DFT results

- GaN(0001):H, reaction H* → H(g) (desorption of a radical) at a surface Ga atom, H-covered to 0.75 monolayer, 1.05 nm² periodic surface cell: rev-vdW-DF2//r2SCAN+rVV10 (remark: not checked against measurements) desorption energy 3.59 eV
- otherwise clean GaAs(001)-c(4×4)α, reaction CH3* → CH3(g) (desorption of a radical) at a surface Ga atom, a neighbouring As bears nothing, the dimer is the middle one of its block, 1.28 nm² cell: HSE06-D3(BJ)//r2SCAN+rVV10 (remark: not checked against measurements; its electronic state is in doubt) desorption energy 1.78 eV
- otherwise bare GaSb(110), reaction CH3* → CH3(g) (desorption of a radical) at a surface Ga atom, an adjacent Sb free of adsorbates, cell area 1.58 nm²: RPBE//r2SCAN+rVV10 (remark: not checked against measurements) desorption energy 1.25 eV
- otherwise H-terminated InN(0001)-(2×2) with N adatoms, reaction CH3* → CH3(g) (desorption of a radical) at a surface N adatom, H bonded to a neighbouring In, A = 1.30 nm² per cell: HSE06-D3(BJ)//r2SCAN+rVV10 (remark: not checked against measurements) desorption energy 3.93 eV
- otherwise H-covered 4H-SiC(0001), reaction NH2* → NH2(g) (desorption of a radical) at a surface Si atom, a neighbouring Si bears H, 0.98 nm² cell: HSE06-D3(BJ)//r2SCAN+rVV10 (remark: not checked against measurements) desorption energy 4.73 eV
- H-covered diamond(001)-2×1, reaction H* → H(g) (desorption of a radical) at a surface C atom, 1.01 nm² surface cell: HSE06-D3(BJ)//r2SCAN+rVV10 (remark: not checked against measurements) desorption energy 4.64 eV
- H-passivated GaN(0001), except at the reaction site, reaction Cl* → Cl(g) (desorption of a radical) at a surface Ga atom, three-quarters of the surface atoms H-terminated, an adjacent Ga among them, A = 1.05 nm² per cell: r2SCAN+rVV10 (remark: not checked against measurements) desorption energy 4.68 eV
- otherwise H-covered 4H-SiC(0001) with bilayer steps, reaction Cl* → Cl(g) (desorption of a radical) at a surface C atom at a step's edge, a neighbouring C bears H, 2.62 nm² cell: HSE06-D3(BJ)//r2SCAN+rVV10 (remark: not checked against measurements) desorption energy 3.31 eV
- AlN(0001):H, reaction H* → H(g) (desorption of a radical) at a surface Al atom, H-covered to 0.75 monolayer, 1.00 nm² periodic surface cell: rev-vdW-DF2//r2SCAN+rVV10 (remark: not checked against measurements) desorption energy 3.78 eV
- In₀.₅Ga₀.₅P(001)-2×2:H, reaction H* → H(g) (desorption of a radical) at a surface P atom, one hydrogen atom per dimer, 1.28 nm² surface cell: rev-vdW-DF2//r2SCAN+rVV10 (remark: not checked against measurements; one random arrangement of the alloy) desorption energy 3.37 eV
- otherwise clean InP(001) with the (2×4) mixed-dimer reconstruction, reaction C2H5* → C2H5(g) (desorption of a radical) at a surface In atom, an adjacent P free of adsorbates, cell area 2.77 nm²: RPBE//r2SCAN+rVV10 (remark: not checked against measurements) desorption energy 0.80 eV
- otherwise clean GaAs(111)B-2×2, reaction Cl* → Cl(g) (desorption of a radical) at a surface As adatom, an adjacent As free of adsorbates, cell area 1.66 nm²: RPBE//r2SCAN+rVV10 (remark: not checked against measurements) desorption energy 1.38 eV
- H-passivated AlN(0001), except at the reaction site, reaction Cl* → Cl(g) (desorption of a radical) at a surface Al atom, three-quarters of the surface atoms H-terminated, an adjacent Al among them, A = 1.00 nm² per cell: RPBE//r2SCAN+rVV10 (remark: not checked against measurements) desorption energy 4.70 eV